We ran PBE+D3(BJ) on Ge substituting for Nb in VNbSe4 (P-6m2) (1 in 4) and found that its substitution energy E_sub is 3.8 eV.
When In substituting for Mg (site 1 of 2) in Mg3Zn2O5 (I4/mmm) (1 in 15) is calculated with DFT (r2SCAN), the substitution energy E_sub is 5.0 eV.
We ran revTPSS on a Sb_{Ca} center in alpha-calcium hydride (1 in 8) (remark: doubtful: it includes the strain energy of another functional's geometry) and found that its substitution energy E_sub is 5.3 eV.
When a Zn_{Ni} center in CuAl2-type NiTa2 (1 in 8) is calculated with DFT (r2SCAN), the substitution energy E_sub is 1.0 eV.
When a Cl_{S} center in a sheet of tungsten disulfide (under -2% of biaxial strain in its plane, 1 in 24) is calculated with DFT-PBE, the substitution energy E_sub is 1.7 eV.
We ran DFT-PBEsol on a Sc_{Zr} center in trigonal Ta2ZrC3 (No. 164) (1 in 4) and found that its substitution energy E_sub is 0.1 eV.
When a Zn_{Al} center (next to 4 As) in rhombohedral Al2PAs (No. 160) (1 in 16) is calculated with revPBE+D3(BJ) (remark: doubtful: it includes the strain energy of another functional's geometry), the substitution energy E_sub is 1.5 eV.
When a Sn_{Al} center (next to 2 As and 2 P) in orthorhombic Al3PAs2 (No. 44) (1 in 15) is calculated with DFT (r2SCAN) (remark: doubtful), the substitution energy E_sub is 2.1 eV.
When an In_{Ge} center (site 1 of 2) in 4H-germanium (1 in 32) is calculated with SevenNet-0 (machine-learned potential), the substitution energy E_sub is 0.4 eV.
We ran MACE-MPA-0 (machine-learned potential) on an O_{As} center (site 4 of 4) in rhombohedral AlGa5As6 (No. 146) (1 in 12) and found that its substitution energy E_sub is -1.8 eV.
We ran DFT (r2SCAN) on Al substituting for Zn in CaZn2As2 (P-3m1) (1 in 12) and found that its substitution energy E_sub is 0.6 eV.
When Co substituting for Pd in ThCr2Si2-type BaPd2As2 (I4/mmm) (1 in 10) is calculated with PET-OMat-S (machine-learned potential) (remark: doubtful: it relaxed to a cell whose proportions differ from the given one's by over 8%), the substitution energy E_sub is 0.6 eV.
We ran SCAN on an Al_{Cd} center (next to 6 Se) in trigonal Cd3SSe2 (No. 164) (1 in 12) (remark: doubtful: it includes the strain energy of another functional's geometry) and found that its substitution energy E_sub is -0.4 eV.
We ran DFT-PBE on a Bi_{Hf} center (site 2 of 4) in monoclinic TiHf4C2N3 (No. 8) (1 in 12) (remark: doubtful: it includes the strain energy of another functional's geometry) and found that its substitution energy E_sub is 8.8 eV.
When a Mo_{V} center in tetragonal V2Hf2GeSi (No. 99) (1 in 8) is calculated with optB86b-vdW (remark: doubtful: it includes the strain energy of another functional's geometry), the substitution energy E_sub is 0.2 eV.
We ran DFT-PBEsol on a Ge_{Al} center (next to 1 As and 3 P) in monoclinic Al2Ga3P3As2 (No. 8) (1 in 6) and found that its substitution energy E_sub is 1.8 eV.